Computed values

Ga$_{3}$InSe$_{3}$S (No. 156), +4.5% uniaxial strain along [1-100], other dimensions held by PET-MAD-S 1.6+D3(BJ) (machine-learned potential) (remark: without LO-TO splitting) -> ω$_{max}$(Γ) 299 cm^-1
IrCoGe$_{2}$Si$_{2}$ (No. 166) by SevenNet-l3i5 (machine-learned potential) (remark: without LO-TO splitting) -> ω$_{max}$(Γ) 317 cm^-1
ZrCl, sheet, +1.6% biaxial strain in its plane by DFT (r2SCAN) (remark: without LO-TO splitting) -> ω$_{max}$(Γ) 302 cm^-1
Ga$_{2}$NaKTe$_{4}$ (No. 97), +2% uniaxial strain along [110], other dimensions held by DFT-PBEsol (remark: without LO-TO splitting) -> ω$_{max}$(Γ) 222 cm^-1